Computed values

crystal; symmetry; case; theory; remark; highest optical phonon frequency at Γ [1/cm]
C4H6O2Te2; No. 2; -; rVV10; without LO-TO splitting; 3068
Ir3Ni; P4/mmm; -; r²SCAN; without LO-TO splitting; 253
Ag2PdHg2Cl8; No. 12; -; rVV10; without LO-TO splitting; 329
USi3 (uranium trisilicide); No. 221; -; HSE06; without LO-TO splitting; 320
YZrNO2; No. 24; -; MACE-MPA-0 (machine-learned potential); without LO-TO splitting; 782
Hg3ZnSe3Te; No. 25; -; r²SCAN; without LO-TO splitting; 189
LaAu3Al2; No. 191; -; PET-MAD-S 1.6 (machine-learned potential); without LO-TO splitting; 324
CuPtAgAl; No. 216; -; PET-OMat-S (machine-learned potential); without LO-TO splitting; 211
Ni2Cu3; No. 71; -; PBEsol; without LO-TO splitting; 271
La2RhPdB2N2; No. 115; -; HSE12; without LO-TO splitting; 1063
La2LuScGa4; No. 123; -; PET-OMAD-S (machine-learned potential); without LO-TO splitting; 192
Mg4LaAl3; No. 123; -; PBEsol; without LO-TO splitting; 399
Sn3Si2GeN8; No. 8; at 10 GPa; r²SCAN+D3(BJ); without LO-TO splitting; 951
Ta6WMo5; No. 71; -; MACE-MPA-0 (machine-learned potential); without LO-TO splitting; 217
C9H5N; No. 2; at 0.5 GPa; rVV10; without LO-TO splitting; 3133
Mo2NiCuAl4; No. 38; -; PET-OMat-S (machine-learned potential); without LO-TO splitting; 386